DFT results

PBEsol on r²SCAN geometries gives vacancy-assisted Li migration in cubic OsAl (space group #221) (substitutional on the Os site, paired with an Os vacancy, chemical potentials limited by the elemental phases or spontaneous vacancy formation, competing compounds neglected) (remark: the same calculation in r2SCAN missed its lab check; an upper bound; diffusion in real samples may be far faster) an activation energy of diffusion with equilibrium vacancies, Os-rich of 4.14 eV and an activation energy of diffusion with equilibrium vacancies, Al-rich of 3.43 eV. optB86b-vdW on r²SCAN geometries predicts that vacancy-assisted Bi migration in hexagonal Pd₂Si (space group #189) (substitutional on the Pd site, paired with a Pd vacancy, chemical potentials limited by the elemental phases or spontaneous vacancy formation, competing compounds neglected) (remark: the same calculation in r2SCAN missed its lab check; diffusion in real samples may be far faster) has an activation energy of diffusion with equilibrium vacancies, Pd-rich of 2.41 eV and an activation energy of diffusion with equilibrium vacancies, Si-rich of 1.40 eV. PBEsol on r²SCAN geometries gives vacancy-assisted Sb migration in cubic HfC (space group #225) (substitutional on the C site, paired with a C vacancy, chemical potentials limited by the elemental phases or spontaneous vacancy formation, competing compounds neglected) (remark: the same calculation in r2SCAN missed its lab check; diffusion in real samples may be far faster) an activation energy of diffusion with equilibrium vacancies, Hf-rich of 3.65 eV and an activation energy of diffusion with equilibrium vacancies, C-rich of 4.87 eV. RPBE on r²SCAN geometries predicts that vacancy-assisted Ca migration in cubic CoSi₂ (space group #225) (substitutional on the Si site, paired with a Si vacancy, chemical potentials limited by the elemental phases or spontaneous vacancy formation, competing compounds neglected) (remark: the same calculation in r2SCAN missed its lab check; an upper bound; diffusion in real samples may be far faster) has an activation energy of diffusion with equilibrium vacancies, Co-rich of 1.55 eV and an activation energy of diffusion with equilibrium vacancies, Si-rich of 2.17 eV. RPBE on r²SCAN geometries gives vacancy-assisted Al migration in orthorhombic Ni₂Si (space group #62) (at a Ni lattice site with a paired Ni vacancy, cell axes ordered b < a < c, rich limits bounded by the pure elements or by spontaneously forming vacancies, no competing compounds included) (remark: the same calculation in r2SCAN missed its lab check; diffusion in real samples may be far faster) an activation energy of diffusion with equilibrium vacancies, Ni-rich of 2.18 eV and an activation energy of diffusion with equilibrium vacancies, Si-rich of 1.41 eV. PBEsol on r²SCAN geometries predicts that vacancy-assisted Cr migration in cubic NiAl (space group #221) (substitutional on the Al site, paired with an Al vacancy, chemical potentials limited by the elemental phases or spontaneous vacancy formation, competing compounds neglected) (remark: the same calculation in r2SCAN missed its lab check; diffusion in real samples may be far faster) has an activation energy of diffusion with equilibrium vacancies, Ni-rich of 3.23 eV and an activation energy of diffusion with equilibrium vacancies, Al-rich of 4.35 eV. PBEsol on r²SCAN geometries gives vacancy-assisted Hf migration in cubic ZrN (space group #225) (substitutional on the Zr site, paired with a Zr vacancy, chemical potentials limited by the elemental phases or spontaneous vacancy formation, competing compounds neglected) (remark: the same calculation in r2SCAN missed its lab check; diffusion in real samples may be far faster) an activation energy of diffusion with equilibrium vacancies, Zr-rich of 7.62 eV and an activation energy of diffusion with equilibrium vacancies, N-rich of 4.64 eV. RPBE on r²SCAN geometries gives Co migration by the vacancy mechanism in IrSi (space group Pnma) (on Si's site, paired with a vacancy of Si, axes b < a < c, rich limits set by the pure elements or spontaneous vacancies, ignoring other compounds) (remark: the same calculation in r2SCAN missed its lab check; an upper bound; diffusion in real samples may be far faster) an activation energy of diffusion with equilibrium vacancies, Ir-rich of 2.27 eV and an activation energy of diffusion with equilibrium vacancies, Si-rich of 3.59 eV. DFT-r2SCAN gives Os migration by the vacancy mechanism in RhAl (space group Pm-3m) (on Rh's site, paired with a vacancy of Rh, rich limits set by the pure elements or spontaneous vacancies, ignoring other compounds) (remark: this method missed its lab check; diffusion in real samples may be far faster) an activation energy of diffusion with equilibrium vacancies, Rh-rich of 6.65 eV and an activation energy of diffusion with equilibrium vacancies, Al-rich of 4.86 eV. RPBE on r²SCAN geometries predicts that vacancy-assisted Zr migration in trigonal Ta₂N (space group #162) (substitutional on the Ta site, paired with a Ta vacancy, chemical potentials limited by the elemental phases or spontaneous vacancy formation, competing compounds neglected) (remark: the same calculation in r2SCAN missed its lab check; diffusion in real samples may be far faster) has an activation energy of diffusion with equilibrium vacancies, Ta-rich of 5.67 eV and an activation energy of diffusion with equilibrium vacancies, N-rich of 4.49 eV. PBEsol on r²SCAN geometries gives vacancy-assisted Ga migration in cubic AuAl₂ (space group #225) (substitutional on the Al site, paired with an Al vacancy, chemical potentials limited by the elemental phases or spontaneous vacancy formation, competing compounds neglected) (remark: the same calculation in r2SCAN missed its lab check; diffusion in real samples may be far faster) an activation energy of diffusion with equilibrium vacancies, Au-rich of 2.13 eV and an activation energy of diffusion with equilibrium vacancies, Al-rich of 2.81 eV. RPBE on r²SCAN geometries gives vacancy-assisted Mo migration in hexagonal Ta₂AlC (space group #194) (substituting for Al, as a complex with a vacant Al site) (remark: the same calculation in r2SCAN missed its lab check; diffusion in real samples may be far faster) a Q with thermal equilibrium vacancies (relative to bulk Al) of 4.02 eV. RPBE on r²SCAN geometries predicts that Au migration by the vacancy mechanism in PtAl2 (space group Fm-3m) (on Al's site, paired with a vacancy of Al, rich limits set by the pure elements or spontaneous vacancies, ignoring other compounds) (remark: the same calculation in r2SCAN missed its lab check; an upper bound; diffusion in real samples may be far faster) has an activation energy of diffusion with equilibrium vacancies, Pt-rich of 1.57 eV and an activation energy of diffusion with equilibrium vacancies, Al-rich of 2.89 eV. DFT-r2SCAN predicts that vacancy-assisted Nb migration in cubic Mo₃Si (space group #223) (substitutional on the Mo site, paired with a Mo vacancy, chemical potentials limited by the elemental phases or spontaneous vacancy formation, competing compounds neglected) (remark: this method missed its lab check; diffusion in real samples may be far faster) has an activation energy of diffusion with equilibrium vacancies, Mo-rich of 5.52 eV and an activation energy of diffusion with equilibrium vacancies, Si-rich of 5.08 eV. optB86b-vdW on r²SCAN geometries predicts that vacancy-assisted La migration in tetragonal IrO₂ (space group #136) (substitutional on the Ir site, paired with an Ir vacancy, chemical potentials limited by the elemental phases or spontaneous vacancy formation, competing compounds neglected) (remark: the same calculation in r2SCAN missed its lab check; a structure wasn't relaxed in its final electronic state; diffusion in real samples may be far faster) has an activation energy of diffusion with equilibrium vacancies, Ir-rich of 6.41 eV and an activation energy of diffusion with equilibrium vacancies, O-rich of 3.57 eV. optB86b-vdW on r²SCAN geometries gives vacancy-assisted Be migration in cubic Mo₃Al (space group #223) (initial Be substitution on the Mo sublattice with an Mo vacancy, most stable pair places Be on an Al site, chemical-potential bounds set by the pure elements or zero vacancy formation energy, no other compounds considered) (remark: the same calculation in r2SCAN missed its lab check; an upper bound; diffusion in real samples may be far faster) an activation energy of diffusion with equilibrium vacancies, Mo-rich of 5.18 eV and an activation energy of diffusion with equilibrium vacancies, Al-rich of 4.88 eV. DFT-r2SCAN predicts that vacancy-assisted Y migration in hexagonal NbN (space group #187) (substitutional on the Nb site, paired with a Nb vacancy, chemical potentials limited by the elemental phases or spontaneous vacancy formation, competing compounds neglected) (remark: this method missed its lab check; diffusion in real samples may be far faster) has an activation energy of diffusion with equilibrium vacancies, Nb-rich of 5.97 eV and an activation energy of diffusion with equilibrium vacancies, N-rich of 3.31 eV. optB86b-vdW on r²SCAN geometries predicts that Sn migration by the vacancy mechanism in RuTi (space group Pm-3m) (on Ti's site, paired with a vacancy of Ti, rich limits set by the pure elements or spontaneous vacancies, ignoring other compounds) (remark: the same calculation in r2SCAN missed its lab check; an upper bound; diffusion in real samples may be far faster) has an activation energy of diffusion with equilibrium vacancies, Ru-rich of 4.46 eV and an activation energy of diffusion with equilibrium vacancies, Ti-rich of 5.99 eV. DFT-r2SCAN predicts that vacancy-assisted Zn migration in trigonal W₂C (space group #162) (substitutional on the W site, paired with a W vacancy, chemical potentials limited by the elemental phases or spontaneous vacancy formation, competing compounds neglected) (remark: this method missed its lab check; diffusion in real samples may be far faster) has an activation energy of diffusion with equilibrium vacancies, W-rich of 4.14 eV and an activation energy of diffusion with equilibrium vacancies, C-rich of 4.10 eV. optB86b-vdW on r²SCAN geometries gives vacancy-assisted K migration in cubic W (space group #223) (substituting for W, as a complex with a vacant W site) (remark: the same calculation in r2SCAN missed its lab check on differences between solutes) a diffusion activation energy at the equilibrium vacancy concentration of 5.20 eV and an extrinsic diffusion activation energy (fixed vacancy concentration) of 1.59 eV. RPBE on r²SCAN geometries gives vacancy-assisted Ta migration in hexagonal ZrB₂ (space group #191) (substitutional on the Zr site, paired with a Zr vacancy, chemical potentials limited by the elemental phases or spontaneous vacancy formation, competing compounds neglected) (remark: the same calculation in r2SCAN missed its lab check; may not be converged with the cell's size; diffusion in real samples may be far faster) an activation energy of diffusion with equilibrium vacancies, Zr-rich of 11.39 eV and an activation energy of diffusion with equilibrium vacancies, B-rich of 8.40 eV. RPBE on r²SCAN geometries predicts that vacancy-assisted Bi migration in cubic Al (space group #225) (substituting for Al, as a complex with a vacant Al site) (remark: the same calculation in r2SCAN missed its lab check on differences between solutes) has a diffusion activation energy at the equilibrium vacancy concentration of 0.74 eV and an extrinsic diffusion activation energy (fixed vacancy concentration) of 0.19 eV. RPBE on r²SCAN geometries predicts that vacancy-assisted Ag migration in hexagonal MoC (space group #187) (substitutional on the Mo site, paired with a Mo vacancy, chemical potentials limited by the elemental phases or spontaneous vacancy formation, competing compounds neglected) (remark: the same calculation in r2SCAN missed its lab check; diffusion in real samples may be far faster) has an activation energy of diffusion with equilibrium vacancies, Mo-rich of 7.99 eV and an activation energy of diffusion with equilibrium vacancies, C-rich of 7.63 eV.